Calculated properties

At the r2SCAN meta-GGA level, the Zn_Ga–S_P pair in gallium phosphide (GaP) (charge 0) shows a Bader charge of P (mean over 3 atoms 2.9 Å from the defect's centre) of -0.81 e, a Bader charge of Ga (mean over 3 atoms 3.0 Å from the defect's centre) of 0.87 e, a Bader charge of P (mean over 2 atoms 4.0 Å from the defect's centre) of -0.80 e, a Bader charge of Ga (mean over 3 atoms 4.8 Å from the defect's centre) of 0.80 e and a Bader charge of P (mean over 3 atoms 4.9 Å from the defect's centre) of -0.80 e. According to r2SCAN meta-GGA, a Ga atom (bonded to 4 O; 3.37 Å from the defect) at interstitial H (charge +1; as a hydroxyl; nearest metals Ga at 2.4 Å, Ga at 2.6 Å, Zn at 2.6 Å, Ga at 2.6 Å and Zn at 3.2 Å) in amorphous Ga-Zn oxide (Ga:Zn = 2:1) (remark: such values missed their lab check; a learned potential made the glass) has a quadrupole coupling C_Q of ⁷¹Ga of -18.1 MHz and a field-gradient asymmetry η of 0.32. According to HSE06-D3//r2SCAN+rVV10, RuO4 adsorbate on bixbyite In2O3(111) bearing 3.4 bridging F per nm² from fluorination (coverage 0.56 per nm², intact) (remark: not checked against measurements) has an adsorption energy (negative if bound) of -0.87 eV. According to harmonic transition-state theory on r2SCAN+rVV10//rev-vdW-DF2, Si3H8* → SiH3SiHSiH3* + H* on Mo3Si(110), Si-terminated, 3.7 PF3 nm⁻² precoverage (1.35 nm² cell) (remark: the same calculation in rev-vdW-DF2 missed its lab check on clean surfaces' barriers; the layer rearranges into a higher form than its reference, and a lower one may exist; the barrier may be too high, as the path starts above the reactants' lowest state) has a log10 of the forward rate constant in s⁻¹ (200 °C) of 4.5, a log10 of the forward rate constant in s⁻¹ (300 °C) of 6.0, a log10 of the forward rate constant in s⁻¹ (400 °C) of 7.1 and a log10 of the backward rate constant in s⁻¹ (300 °C, per site at unit coverages) of 4.4. At the PBE0-D3(BJ)/SMD//B3LYP-D4 level, the aqueous reaction SiF3(N(CH3)2) + HF → CH3(NHCH3) + SiF4 (undissociated molecules at 1 mol/L in pure water, no explicit solvent) (remark: checked against only a few measurements; the continuum hydrates HF too weakly) shows a Gibbs energy of reaction at 25 °C of -57.3 kJ/mol. According to r2SCAN+rVV10, the band of the Ni-C stretch of C bonded to Ni and O (one mode per cell) at the reacting site after the step Ni(CO)4 → Ni(CO)3* + CO* on clean Rh(111) surface (1.0 nm² cell) (remark: such values missed their lab check in r2SCAN+rVV10; the product may have lower forms) has a harmonic wavenumber of 509 cm-1. According to rev-vdW-DF2, gaseous GaC12H31O2Si2, the monomer of Ga2(C6H15OSi)4H2 (C6H15OSi has SMILES CC(C)(C)[Si](C)(C)[O-]) (from the crystal with space group Pbcn, 4 formula units per primitive cell, hypothetical packing copied from the Al analogue) has a dipole moment of 1.15 D. At the LAK on r2SCAN geometries level, a Zn atom (bonded to 4 O; 2.44 Å from the defect) at interstitial H (charge +1; as a hydroxyl; nearest metals Zn at 2.2 Å, Zn at 2.4 Å, In at 2.6 Å, Zn at 2.6 Å and Ga at 2.9 Å) in amorphous In-Ga-Zn-O (In:Ga:Zn = 1:3:2) (remark: such values missed their lab check; a learned potential made the glass) shows a quadrupole coupling C_Q of ⁶⁷Zn of 13.8 MHz.